Simulation summary

RhPS [P2₁3, no. 198] by SCAN+rVV10 (remark: doubtful: it includes the strain energy of another functional's geometry) → formation energy from the elements -0.9 eV atom⁻¹
rubidium manganese bromide Rb₂MnBr₄ [I4/mmm, no. 139], Cs replacing Rb (CsRb), substitution level 1/8 by r²SCAN → net spin magnetic moment per cell 0.000 μ_B, largest atomic spin magnetic moment 4.553 μ_B
Zr6CoIn2 [P-62m], Mg substituting for In, 16.7% Mg by BEEF-vdW → density of states within about 0.4 eV of the Fermi energy 1.187 states/eV per atom
Ga₅AlP₃Sb₃ [Pmm2, no. 25], neutral P-site vacancy (VP) (site 2 of 3), 24-atom host supercell, chemical potentials taken from the elemental phases by PBEsol → formation energy 2.9 eV
vanadium tungsten nitride V₃W₃N₄ [P4mm, no. 99], (1 1 0) slab, t_film = 8.2 Å by PBEsol → E_surf 1.8 J m-2
scandium selenide Sc₂Se [Pnma, no. 62], (1 0 0) slab, t_film = 3.6 Å by HSE06 → E_vac − E_VBM 3.5 eV
rubidium scandium indium bromide Rb₂ScInBr₆ [R-3, no. 148], neutral Rb-site vacancy (VRb), 30-atom simulation cell by r²SCAN → calculated widest band gap in the vicinity of the Fermi level 1.957 eV, calculated E_LUMO − E_HOMO 0.290 eV
intermetallic Pd₄Cu [I4/mmm, no. 139], Ag replacing Cu (AgCu), substitution level 1/5 by mBEEF (remark: doubtful: it includes the strain energy of another functional's geometry) → ΔE_sub 0.4 eV